Computed values

When the Be–Mo pair (neutral atoms, isolated) (lowest state found, head-on (180° c.m. scattering), c.m. energies) is calculated with scalar-relativistic r2SCAN (remark: not checked against measurements), the minimum interatomic separation R_min in a collision at 1000 eV is 0.3529 Å and the minimum interatomic separation R_min in a collision at 3000 eV is 0.211 Å.